Q: What does hybrid DFT (HSE06) give for an interstitial hydrogen atom neighboring a fluorine-for-oxygen substitution in theta-alumina (C2/m, No. 12) (charge +1, spin 1/2, on the O site with 3 Al at a mean 1.83 Å, about C1 symmetry, nucleus: O with 3 Al at 1.77 to 1.87 Å, 2.28 Å from the atom with the most spin) (remark: this charge is never the stable one)?
A: The ¹⁷O principal hyperfine coupling constant (smallest in magnitude) is -28.1 MHz, the intermediate-magnitude principal value of the ¹⁷O hyperfine tensor is -28.2 MHz, the oxygen-17 hyperfine interaction tensor eigenvalue farthest from zero is -46.7 MHz and the core-polarization contribution to the ¹⁷O isotropic hyperfine coupling constant is 4.30 MHz.

Q: What does DFT (r2SCAN) give for a silver-for-silicon substitution in quartz (silica) (P3₂21, No. 154) (total magnetic moment 1 μB for q = -2 and 0 μB for q = -3, metastable configuration at q = -2) (remark: an unsure charge correction)?
A: The generalised configuration coordinate offset ΔQ between the -2 and -3 charge states is 11.70 amu^½ Å and the ΔR_max between charge states -2 and -3 is 0.92 Å.

Task: estimate the rev-vdW-DF2 result for Si₃H₈* → SiH₃SiH₂SiH₂* + H* on Si-terminated tetragonal WSi₂(112) with 9.6 preadsorbed Si atoms/nm² (surface cell area 1.24 nm²) (remark: not checked against measurements; the surface itself rearranges).
Answer: ΔrE for separately adsorbed species -0.87 eV

Q: What does hybrid DFT (HSE06) give for an aluminum-for-carbon substitution in 4H-silicon carbide (hexagonal C site, spin moment 2 μB in charge state +1 and 1 μB in charge state 0) (remark: the same atoms are lower as another defect; the spin is unsure; such energies were too low in their lab check)?
A: The vertical photoluminescence energy for electron capture at charge +1 is 1.42 eV, the E_opt (vertical), electron photoionization to the conduction band from charge 0 is 2.18 eV, the vertical transition energy for radiative hole capture, initial charge state 0 is 0.96 eV and the vertical optical ionization energy, hole to the valence band, initial charge state +1 is 1.72 eV.

Task: estimate the hybrid DFT (HSE06) result for oxygen vacancy in 1:2:1 amorphous In-Ga-Zn oxide (In:Ga:Zn cation ratio) (4-site average, 2 Ga + 1 Zn around O) (remark: a learned potential made the glass; not checked against measurements; the RPA puts such levels lower in energy).
Answer: (2+/0) defect level below the bottom of the conduction band 0.20 eV and CTL (+2/0) depth from the CBM, including any downhill hop at each charge -0.19 eV

Task: estimate the DFT (r2SCAN) result for an interstitial fluorine atom neighboring a magnesium-for-gallium substitution in gallium nitride (GaN) (charge 0, atom: Mg with 1 F at 1.86 Å, 4 N at 1.98 to 2.38 Å and 2 Ga at 2.71 Å, part of the defect).
Answer: ground-state q_Bader(Mg) 1.62 e

Q: What does hybrid DFT (HSE06) give for C interstitial near the nitrided SiO₂/4H-SiC interface on the polar faces (0.6 Å into the amorphous SiO2 from interface 2, the C face, (000-1), of 4H-SiC against nitrided SiO2, bonded to 1 C + 1 O at charge +2, bonded to 1 C + 1 O + 1 Si at charge -2, Fermi level at the VBM of 4H-SiC, against graphite) (remark: one site in one model; includes a wider rearrangement of the stack; not checked against measurements)?
A: The formation energy (q = +1) is 2.24 eV and the formation energy (q = 0) is 2.22 eV.

Task: estimate the LAK on r2SCAN geometries result for a Zn atom (bonded to 4 O; 3.10 Å from the defect) at an O vacancy holding one H (charge +1; as H on metal; the missing O was bonded to 1 In, 1 Ga and 1 Zn; nearest metals Zn at 1.9 Å, In at 2.2 Å, In at 3.0 Å, Zn at 3.1 Å and Zn at 3.1 Å) in amorphous In-Ga-Zn-O (In:Ga:Zn = 2:1:3) (remark: such values missed their lab check; a learned potential made the glass; includes a lasting rearrangement of the glass; the sign means little, as η is near 1).
Answer: ⁶⁷Zn quadrupole coupling constant (C_Q) -18.1 MHz